MACE-MPA-0 (machine-learned potential) run on Cs5ClI4 (space group #71) finished: heat of formation = -1.75 eV atom⁻¹
PET-MAD-S 1.6 (machine-learned potential) run on Ag6IrSc (space group #225) finished: heat of formation = 0.06 eV atom⁻¹
hybrid DFT (HSE06) run on AlCo2Si (space group #225) finished: heat of formation = -0.52 eV atom⁻¹
r2SCAN+rVV10 run on Bi2InSc6S3 (space group #12) finished: heat of formation = -1.41 eV atom⁻¹